In5P2Bi3 (I-4m2, No. 119)
functional: r2SCAN
heat of formation: -0.12 eV/atom

Sr6SSe3Te2 (C2/m, No. 12)
functional: PET-OMAD-S (machine-learned potential)
heat of formation: -1.96 eV/atom

Zr-Ta-W-Mo compound ZrTaWMo (Pm, No. 6)
functional: r2SCAN
heat of formation: 0.08 eV/atom

V6In2N (Fm-3m)
functional: r2SCAN-L
heat of formation: -0.23 eV/atom

Ti3O (titanium oxide) (R-3c, No. 167)
functional: PBEsol
heat of formation: -1.50 eV/atom

PoCl (C2/m, No. 12)
functional: rVV10
heat of formation: -0.55 eV/atom

BaNbNO2 (P4mm, No. 99)
functional: r2SCAN
heat of formation: -2.58 eV/atom

ZrTi2S3H3Br3 (Cm, No. 8)
functional: r2SCAN+D3(BJ)
heat of formation: -1.28 eV/atom